DFT results

Within vdW-DF2, NaInO₂ (space group R-3m) is found to have a cell volume per atom of 13.4 Å^3/atom.